First-principles data

Formula; Space group; System; Theory; Remark; Result
AlPS4; I-4; (100) surface, 5.5 Å film; HSEsol; -; electron affinity 2.88 eV
Co3Au(111) surface; Pm-3m; t_film = 6.3 Å; DFT-PBE; -; theoretical band gap 0.00 eV
B2 TiZn(110) surface; -; t_film = 6.6 Å; DFT-PBEsol; -; E_surf 2.08 J m-2
PbSiGe2(11-20) surface; R3m; t_film = 6.2 Å; DFT-PBEsol; -; E_surf 0.66 J m-2
NbMoTe4; P-6m2; neutral Mo interstitial, 24-atom cell; rVV10; -; maximum displacement of a host atom from its unrelaxed position 0.419 Å
InGa2Al2N5; R3m; -; WC; -; "theoretical max. energy gap near EF 0.988 eV; theoretical occupied-unoccupied gap 0.988 eV"
1T-HfS2; -; P atom occupying a S lattice site (P_S), 1 of 18 replaced; DFT (LDA); doubtful: it includes the strain energy of another functional's geometry; ΔE_sub 2.70 eV
rutile SnO2(100) surface; -; t_film = 9.5 Å; DFT (LDA); doubtful: it includes the strain energy of another functional's geometry; E_surf 1.57 J m-2